Calculated properties

Formula, System, Functional, Remark, Energy of the heaped or upright form less the flat-lying form [eV]
Rh_5 cluster adsorbed on Cu(100), prior to any reaction with the substrate, r²SCAN+rVV10, this method missed its lab check; the program warned about an electronic state, 0.54
Au_2 on monolayer h-BN, prior to any reaction with the substrate, r²SCAN+rVV10, this method missed its lab check, -0.64
In_4 cluster on the clean Ti-terminated TiN(111) surface, prior to any reaction with the substrate, RPBE, "the same calculation in r2SCAN+rVV10 missed its lab check; a larger cell may hold a lower, longer shape; the slab's magnetism may be an artefact", 0.86
W_2 on single-layer MoTe₂, prior to any reaction with the substrate, r²SCAN+rVV10, this method missed its lab check; rests on an intact structure that is metastable against reacting with the surface, 0.12